r2SCAN predicts that CsPdH2 (space group Cmcm) has an elastic stiffness C11 of 32.7 GPa, an elastic stiffness C12 of 14.5 GPa, an elastic stiffness C13 of 3.4 GPa, an elastic stiffness C22 of 25.1 GPa, an elastic stiffness C23 of 7.2 GPa and an elastic stiffness C33 of 101 GPa.

r2SCAN predicts that Sc2O (space group I41/amd) has an elastic stiffness C11 of 218 GPa, an elastic stiffness C12 of 101 GPa, an elastic stiffness C13 of 66.9 GPa, an elastic stiffness C33 of 190 GPa, an elastic stiffness C44 of 82.5 GPa and an elastic stiffness C66 of 84.0 GPa.

r²SCAN+rVV10 predicts that C12H8BrCuN2 (space group P-1) has an elastic stiffness C24 of 0.9 GPa, an elastic stiffness C25 of -0.5 GPa, an elastic stiffness C26 of -1.1 GPa, an elastic stiffness C34 of -1.7 GPa, an elastic stiffness C35 of -8.1 GPa and an elastic stiffness C36 of -3.0 GPa.

r²SCAN+U gives Sr2LaWO6 (space group P-1) an elastic stiffness C24 of 0.2 GPa, an elastic stiffness C25 of -7.7 GPa, an elastic stiffness C26 of -2.8 GPa, an elastic stiffness C34 of -3.4 GPa, an elastic stiffness C35 of 1.9 GPa and an elastic stiffness C36 of 8.3 GPa.

r2SCAN predicts that Ca2Ru2Si2C (space group C2/m) has an elastic stiffness C44 of 59.8 GPa, an elastic stiffness C55 of 64.5 GPa, an elastic stiffness C66 of 73.5 GPa, an elastic stiffness C15 of -18.4 GPa, an elastic stiffness C25 of 7.4 GPa and an elastic stiffness C35 of 20.6 GPa.

r2SCAN gives SrSbF7 (space group P-1) an elastic stiffness C45 of 0.7 GPa, an elastic stiffness C46 of 0.7 GPa and an elastic stiffness C56 of 3.2 GPa.

r2SCAN predicts that Sc2Mn2GeSiC (space group Cm) has an elastic stiffness C46 of 4.2 GPa.

r2SCAN gives baddeleyite-type TiO2 (space group P21/c) an elastic stiffness C11 of 361 GPa, an elastic stiffness C12 of 140 GPa, an elastic stiffness C13 of 67.7 GPa, an elastic stiffness C22 of 399 GPa, an elastic stiffness C23 of 137 GPa and an elastic stiffness C33 of 285 GPa.

r2SCAN predicts that MnAl2Se3S (space group P1) has an elastic stiffness C11 of 58.2 GPa, an elastic stiffness C12 of 27.1 GPa, an elastic stiffness C13 of 34.7 GPa, an elastic stiffness C22 of 57.7 GPa, an elastic stiffness C23 of 34.4 GPa and an elastic stiffness C33 of 60.4 GPa.

r2SCAN gives Sr2NiRhCu6 (space group R-3) an elastic stiffness C15 of 6.1 GPa.

r2SCAN gives V2Fe3Si (space group P63/mmc) an elastic stiffness C11 of 362 GPa, an elastic stiffness C12 of 82.4 GPa, an elastic stiffness C13 of 50.3 GPa, an elastic stiffness C33 of 322 GPa and an elastic stiffness C44 of 77.8 GPa.

r2SCAN predicts that Cu2CdO4 (space group I41/a) has an elastic stiffness C11 of 201 GPa, an elastic stiffness C12 of 97.7 GPa, an elastic stiffness C13 of 113 GPa, an elastic stiffness C33 of 332 GPa, an elastic stiffness C44 of 62.3 GPa and an elastic stiffness C66 of 42.3 GPa.

r2SCAN predicts that Ag4SiSe4 (space group Cm) has an elastic stiffness C11 of 64.8 GPa, an elastic stiffness C12 of 38.3 GPa, an elastic stiffness C13 of 35.0 GPa, an elastic stiffness C22 of 64.9 GPa, an elastic stiffness C23 of 35.0 GPa and an elastic stiffness C33 of 55.5 GPa.

r2SCAN predicts that Bi24V2O41 (space group P222) has an elastic stiffness C11 of 108 GPa, an elastic stiffness C12 of 32.8 GPa, an elastic stiffness C13 of 26.8 GPa, an elastic stiffness C22 of 123 GPa, an elastic stiffness C23 of 26.0 GPa and an elastic stiffness C33 of 107 GPa.

r2SCAN gives Sc3Ru2In3 (space group P-62m) an elastic stiffness C11 of 165 GPa, an elastic stiffness C12 of 86.2 GPa, an elastic stiffness C13 of 66.5 GPa, an elastic stiffness C33 of 143 GPa and an elastic stiffness C44 of 44.0 GPa.

r²SCAN+rVV10 gives C13H12O4 (space group P21) an elastic stiffness C46 of -2.2 GPa.

r²SCAN+rVV10 gives BiNb3Te3 (space group P63/m) an elastic stiffness C11 of 93.1 GPa, an elastic stiffness C12 of 42.3 GPa, an elastic stiffness C13 of 57.8 GPa, an elastic stiffness C33 of 117 GPa and an elastic stiffness C44 of 59.1 GPa.

r2SCAN gives Hf2V2C3 (space group C2/m) an elastic stiffness C44 of 157 GPa, an elastic stiffness C55 of 132 GPa, an elastic stiffness C66 of 193 GPa, an elastic stiffness C15 of 40.4 GPa, an elastic stiffness C25 of -20.8 GPa and an elastic stiffness C35 of 19.0 GPa.

r2SCAN predicts that Y3RhIr2InSn2 (space group Amm2) has an elastic stiffness C11 of 135 GPa, an elastic stiffness C12 of 106 GPa, an elastic stiffness C13 of 105 GPa, an elastic stiffness C22 of 170 GPa, an elastic stiffness C23 of 95.1 GPa and an elastic stiffness C33 of 175 GPa.

r2SCAN predicts that LaNiCuSn2 (space group P4/nmm) has an elastic stiffness C11 of 158 GPa, an elastic stiffness C12 of 46.9 GPa, an elastic stiffness C13 of 75.6 GPa, an elastic stiffness C33 of 133 GPa and an elastic stiffness C66 of 42.0 GPa.

r2SCAN predicts that Sr2CuZnGa2 (space group Ibam) has an elastic stiffness C44 of 25.1 GPa, an elastic stiffness C55 of 43.1 GPa and an elastic stiffness C66 of 22.9 GPa.

r²SCAN+rVV10 gives C8H6N6NiZn (space group C2/c) an elastic stiffness C11 of 56.3 GPa, an elastic stiffness C12 of 15.3 GPa, an elastic stiffness C13 of 35.4 GPa, an elastic stiffness C22 of 16.5 GPa, an elastic stiffness C23 of 13.0 GPa and an elastic stiffness C33 of 36.1 GPa.

r2SCAN predicts that CuNb3O8 (space group P21/c) has an elastic stiffness C46 of -2.5 GPa.

r2SCAN predicts that Sr2CaWN4 (space group Pmn21) (remark: elastically unstable) has an elastic stiffness C44 of 43.8 GPa, an elastic stiffness C55 of 41.4 GPa and an elastic stiffness C66 of -4.4 GPa.